## amorphous indium gallium zinc oxide with an atomic ratio of In:Ga:Zn = 1:4:1, O atom (bonded to 1 In, 2 Ga and 1 Zn; 2.51 Å from the defect) at an O vacancy holding two H (charge 0; as two H on metals; the missing O was bonded to 1 In, 1 Ga and 1 Zn; nearest metals Zn at 2.1 Å, Ga at 2.2 Å, In at 2.6 Å, Ga at 2.8 Å and Zn at 3.1 Å)
DFT (r2SCAN) results
remark: not checked against measurements; a learned potential made the glass; with the core hole its sign may differ
initial-state O 1s core-level binding energy shift relative to the O average in the defect-free film: -0.07 eV
O 1s binding energy shift in the initial-state approximation, relative to the same atom without the defect: -0.03 eV

## amorphous Ga-Zn oxide (Ga:Zn = 5:1), Ga atom (bonded to 4 O at 1.81 to 1.88 Å), defect-free, quenched sample 8
LAK on r2SCAN geometries results
remark: such values missed their lab check; a learned potential made the glass; the sign means little, as η is near 1
C_Q(⁷¹Ga): 9.8 MHz

## monoclinic HfO2 (space group P21/c), In on Hf's site next to Lu on Hf's site, charge -1, spin 1/2, about C1 symmetry, nucleus: O with 1 Hf at 2.10 Å, 1 Lu at 2.23 Å and 1 In at 2.28 Å, with the most spin
PBEsol on HSE06 geometries results
remark: this charge is never the stable one
isotropic hyperfine interaction with the oxygen-17 nucleus: -18.6 MHz
¹⁷O dipolar hyperfine coupling T (A∥ = a_iso + 2T): -77.7 MHz
eQV_zz/h at the ¹⁷O nucleus: -8.63 MHz
local spin population from Voronoi analysis: 0.535 electrons

## HfZrO4 (space group Pc), F on O's site next to W on Hf's site, polar orthorhombic phase, Hf and Zr in alternate (001) planes, charge 0, spin 3/2, on the O site with 2 Hf and 1 Zr at a mean 2.11 Å, about C1 symmetry, nucleus: F with 1 W at 2.20 Å, 1 Zr at 2.28 Å, 1 Hf at 2.32 Å and 1 O at 2.52 Å, part of the defect, 2.2 Å from the atom with the most spin
DD-PBE0 on HSE06 geometries results
¹⁹F isotropic hyperfine interaction A_iso: 13.1 MHz
anisotropic ¹⁹F hyperfine constant b (A∥ = a + 2b): 8.67 MHz
local spin population from Voronoi analysis: 0.075 electrons